DFT results

[r2SCAN+rVV10] bare Ru(0001), H2 adsorbed on a full inhibitor layer of HCOOH (bound by HCOOH → CHO2* + ½ H2; 7.6 per nm²), 1.57 nm² cell: closest approach of the molecule's H to any surface Ru atom = 1.79 Å, max. intramolecular H-H elongation (adsorbed vs. gas phase) = 11 %, total Bader charge of the adsorbed molecule = 0.04 e